{"compound": "Y2AsO", "space_group": "R-3m", "method": "r²SCAN", "difference in reflectivity between polarization directions at a wavelength of 555 nm [points]": 2}
{"compound": "Nb3Al2", "space_group": "P4/mbm", "system": "(111) surface", "method": "r²SCAN", "E_surf [J/m²]": 2.5}
{"compound": "Sc₂SiTe₄", "space_group": "C2/m, No. 12", "method": "HSE", "calculated band gap [eV]": 0.6}
{"compound": "1:2 ordered perovskite Ba₃ZnTa₂O₉(0001)", "method": "r²SCAN+rVV10", "E_surf [J/m²]": 1.2}
{"compound": "Ca3Ga4O9", "space_group": "Cmm2", "method": "r²SCAN", "modulus of elasticity in shear [GPa]": 44, "Young's modulus E [GPa]": 115}
{"compound": "ScRe2", "space_group": "Fd-3m", "method": "r²SCAN", "modulus of elasticity in shear [GPa]": 74, "Young's modulus E [GPa]": 201}
{"compound": "Zr₄GaC₂", "space_group": "Cmcm, No. 63", "method": "r²SCAN", "bulk resistivity at room temperature [micro-ohm cm]": 38}
{"compound": "Ba₂EuNbO₆", "space_group": "C2/m, No. 12", "method": "r²SCAN", "compression modulus [GPa]": 136}
{"compound": "SbO₂F", "space_group": "Cc, No. 9", "method": "r²SCAN", "crystal density [g/cm³]": 5.72, "decomposition energy ΔEd (compound minus competing phases) [meV per atom]": 24, "cohesive energy Ec [eV atom⁻¹]": 3.98}
{"compound": "Ag₂GeO₃", "space_group": "P2₁2₁2₁, No. 19", "system": "temperature: 300", "method": "HSE", "c-axis κl at T = 300 K obtained by solving the BTE at the HSE06 level [W/(m·K)]": 1.19}
{"compound": "BeHgSi₂As₄", "space_group": "I-4, No. 82", "method": "ensemble Monte Carlo (on r²SCAN's valleys corrected by HSE06)", "electron peak velocity v_peak [10⁷ cm/s]": 0.659, "field strength at which the electron drift velocity rises to 90% of its maximum [kV/cm]": 41, "Monte Carlo electron mobility along the field [cm²/(V s)]": 350, "average carrier energy for electrons under a 100 kV/cm applied field [eV]": 0.174, "average electron velocity over the first 50 nm at 100 kV/cm [10⁷ cm/s]": 0.74, "electron drift velocity vd at E = 100 kV/cm [10⁷ cm/s]": 0.63}
{"compound": "AgBiOTe", "space_group": "P4/nmm", "method": "a fit to the RPA's screening (on r²SCAN's bands)", "reciprocal screening length [Å⁻¹]": 1.28}
{"compound": "MgAuZn", "space_group": "Pnma, No. 62", "method": "r²SCAN", "compression modulus [GPa]": 79}
{"compound": "orthorhombic CaTiO₃", "space_group": "Pnma, No. 62", "method": "HSE", "lattice contribution to the a-axis thermal conductivity at 300 K (HSE06 + BTE) [W/(m·K)]": 3.21, "HSE06-BTE κl ∥ b at 300 K [W/(m·K)]": 2.89, "c-axis κl at T = 300 K obtained by solving the BTE at the HSE06 level [W/(m·K)]": 2.94, "thermal-conductivity-weighted median phonon mean free path at 300 K from HSE06 BTE calculations [nm]": 1.2, "direction-averaged LTC in the isotopically pure limit at 300 K (phonon BTE at the HSE06 level) [W/(m·K)]": 3.03, "τ_4ph⁻¹/τ_tot⁻¹ for heat-carrying phonons at T = 300 K (HSE06, Boltzmann equation) [%]": 21.0, "experimental value": "thermal conductivity 4.7 W/(m K) (ceramic, 298 K, 2.2% porosity), thermal conductivity 0.0439 W/(cm K), or 4.39 W/(m K) (335.2 K)"}
{"compound": "Cd₂ZnSe₂S", "space_group": "Imm2, No. 44", "method": "r²SCAN", "magnetic moment [μB per atom]": 0.0}
{"compound": "ordered Hf₀.₂₅Ti₀.₇₅B₂", "space_group": "P6/mmm, No. 191", "method": "r²SCAN, at 300 K with vibrations", "V(300 K) from r2SCAN with phonon contributions [Å³/atom]": 8.96}
{"compound": "Ga₂Ti₂O₇", "space_group": "P-1, No. 2", "method": "r²SCAN", "cell volume per atom [Å³/atom]": 10}
{"compound": "CaAg₂SnS₄", "space_group": "P-42m, No. 111", "method": "Boltzmann equation in r²SCAN", "relative coherence contribution to the lattice thermal conductivity at 300 K (BTE, r2SCAN) [%]": 22.37, "max/min LTC anisotropy at 300 K (DFT-r2SCAN + BTE)": 1.37, "lowest principal lattice thermal conductivity at 300 K from the phonon Boltzmann equation with r2SCAN force constants [W/(m·K)]": 0.57, "mean fractional phonon linewidth at T = 300 K from r²SCAN Boltzmann transport calculations [%]": 5.91, "orientation-averaged phonon thermal conductivity at 300 K from r²SCAN Boltzmann transport calculations [W/(m·K)]": 0.71}
{"compound": "YInS3", "space_group": "P212121", "method": "r²SCAN", "crystal density [g/cm³]": 4.50, "decomposition energy ΔEd (compound minus competing phases) [meV per atom]": 51, "cohesive energy Ec [eV atom⁻¹]": 4.61}
{"compound": "LiMnVO₄", "space_group": "Cmcm, No. 63", "method": "Meep, on r²SCAN+U with the gap of HSE06", "extinction ratio of the wire grid at 248 nm [dB]": 14.0, "WGP transmittance at 248 nm [%]": 61}
{"compound": "ScNbNi₂Pb₂", "space_group": "R3m, No. 160", "method": "strained cells' stresses (r²SCAN)", "longitudinal elastic constant cl (input to AMSET) [GPa]": 206}
{"compound": "Pr₅As₄S(310)", "space_group": "I4/m, No. 87", "method": "r²SCAN", "work function φ [eV]": 3.3}
{"compound": "Na₂MgGeTe₄", "space_group": "I-42m, No. 121", "method": "r²SCAN+rVV10", "modulus of elasticity in shear [GPa]": 9, "Young's modulus E [GPa]": 23}
{"compound": "Gd₃Ir₇B₂", "space_group": "R-3m, No. 166", "method": "r²SCAN", "magnetic moment [μB per atom]": 1.8}